surface-bound SiCl2I2 on silicon-terminated tetragonal WSi2(112) by rev-vdW-DF2 (remark: an adsorbate has partly split) -> d_min(Cl–Si), adsorbate Cl to surface Si 2.33 Å, d_min(I–Si), adsorbate I to surface Si 2.58 Å, d_max(Cl-Si) within the adsorbate 2.39 Å, d_max(Si-I) within the adsorbate 3.09 Å
atomic Cl adsorbed on Si-terminated C54-TiSi2(111) by rev-vdW-DF2 -> d_min(Cl–Si), adsorbate Cl to surface Si 2.21 Å, d_min(Cl–Ti), adsorbate Cl to surface Ti 2.71 Å